First-principles data

PBE+U gives orthorhombic Gd2O4Sr (Pnma) a total magnetic moment per atom of 0.00 Bohr magnetons per atom. AM05 predicts that rhombohedral PbS2Zn (R-3m) (-4.5% biaxial strain in the (0001) plane) has a computed direct band gap of 1.035 eV. PBEsol predicts that trigonal Al3AsP2 (P3m1) (-0.75% uniaxial strain along [0001]) has an E_strain of 0.539 meV per atom and a σ_uniaxial (tensile > 0) of -1.042 GPa. PBE predicts that trigonal CoNiSi (P3m1) has an electronic DOS in a window of about ±0.2 eV centered on the Fermi energy of 0.746 states/eV per atom, a spin polarization near the Fermi level of -10.01 %, a maximum atom-resolved spin moment of 0.127 μB, a free-carrier plasma energy averaged over all directions of 3.689 eV, an intraband plasma energy for polarisation parallel to the basal plane of 4.130 eV and a Drude plasma energy ħω_p along the c axis of 2.589 eV.